Calculated properties

PBEsol ΔSCF on r2SCAN+rVV10 geometries predicts that a surface Ge atom (bonded to 3 Ge, and to F of the adsorbate; 0.5 Å below the adsorbate-free surface's top heavy atom; one of 2 alike) beside the adsorbed product of the step WF5* → WF4* + F* (earlier: WF6 dissociates at its bond to F) on clean Ge(100)-p(2×2) surface with asymmetric dimers (coverage 0.78 per nm²) (remark: its lab check passed, but had no case like this; a 3p hole stands in for the 3d one; the product may have lower forms; less sure, as electrons probably drifted into a level that the hole pulls down) has a Ge 3d5/2 core ionization energy (relative to the vacuum level of the surface with no adsorbate, calibrated using one experimental peak) of 34.17 eV and a Ge 3d5/2 binding energy shift relative to the substrate peak of 0.35 eV. r2SCAN+rVV10 gives one Ar atom in amorphous As2Se3 (at one cell's lowest site, centred 2.83 Å from the nearest atom of the undisturbed glass, closest contact Ar to Se 3.26 Å) (remark: not checked against measurements; a learned potential made the glass) an incorporation energy E_inc (free-gas reference, negative means bound) of -0.02 eV and a zero-point energy correction to the solution energy of 0.01 eV. HSE06-D3(BJ)//r2SCAN+rVV10 with a CCSD(T) cluster correction predicts that the etch step (*O)2SiF2 + HF(g) + H2O(g) → (*O)SiF3 + *OH + H2O(g) (HF breaking the Si-O back bond, with H2O as the proton's relay; once the site has reacted with 1 HF) on amorphous SiO2 slab carrying 4.1 F atoms per nm² of surface (at the Si that starts bonded to F at 1.56, F at 1.57, O at 1.60 and O at 1.60 Å, whose 1.60 Å bond breaks, 1.45 nm² cell) (remark: r2SCAN+rVV10 missed its lab check on barriers; a barrierless path may exist; a higher saddle may lie on the way; one patch of a glass that a learned potential made; one site of one small amorphous model; the saddle covers only a later part of the step; the saddle covers only part of the step; the surface is metastable, as it has a lower form) has a reverse barrier from the adsorbed products of 0.58 eV. PBEsol ΔSCF on r2SCAN+rVV10 geometries predicts that a surface Al atom (bonded to 5 O, and to Cl of the adsorbate; 0.3 Å below the adsorbate-free surface's top heavy atom) beside intact adsorbed SiMe3Cl on clean α-Al2O3(1-102) surface (coverage 0.82 per nm²) (remark: its lab check passed, but had no case like this; at best metastable, as a reacted form is lower) has an Al 2p3/2 binding energy shift relative to the substrate peak of 0.21 eV. optB88-vdW//rev-vdW-DF2 gives Al(CH3)3* ⟶ Al(CH3)2* + CH3* on Al/Ni-terminated NiAl(110) with a prior CH3 areal density of 5.3 per nm² (0.94 nm² cell) (remark: the same calculation in rev-vdW-DF2 missed its lab check on clean surfaces' barriers; the saddle has no imaginary mode on a rigid slab) a reverse reaction barrier with respect to separately adsorbed products of 0.33 eV. HSE06 (relaxed in HSE06) gives H_i defect in amorphous In-Ga oxide, cation ratio In:Ga = 1:1 (180-atom sample no. 7, Fermi level at the conduction band minimum, against ½H2) (remark: a learned potential made the glass; the activation energy is too high, to judge by measurements) a formation energy of the most stable site plus percolation barrier for migration, charge +1 of 0.32 eV. r2SCAN on r2SCAN+rVV10 geometries predicts that a Hf atom (in C8H25HfN4; bonded to 4 N, and to 2 O of the surface) of reacted Hf(NMe2)4 (split into C6H18HfN3 (on O) and C2H7N (with H from the slab, with no bond to the surface)) on GaN(10-10), with one OH on each top Ga and one H on each top N (coverage 1.01 per nm²) (remark: other products may be lower) has a ground-state QTAIM charge of Hf of 2.48 e, an atoms-in-molecules (AIM) charge on Hf with the core vacancy present and its charge counted of 2.51 e and a screening electrons gained by the adsorbate with the core hole (Bader count, which overstates charge transfer) of 0.26. r²SCAN predicts that an In atom (bonded to 6 O; 3.89 Å from the defect) at an O vacancy with one H 4.2 Å away (charge -1; as H on metal; the missing O was bonded to 1 In and 2 Ga; the metals nearest to the vacant site are Zn at 1.7 Å, In at 1.8 Å, In at 2.3 Å, In at 2.4 Å and Ga at 3.5 Å) in amorphous indium gallium zinc oxide with an atomic ratio of In:Ga:Zn = 4:1:1 (remark: not checked against measurements; a learned potential made the glass; metals trap two of the electrons, and in HSE06 such forms are almost never as stable as charge +1; without the cell's charged background, about 0.2 eV higher per unit of positive charge; with the core hole its sign may differ) has an In 1s binding energy shift in the initial-state approximation, relative to the In mean in the pristine film of -0.14 eV and an In 1s binding energy shift without final-state effects, relative to the same atom in the absence of the defect of 0.09 eV.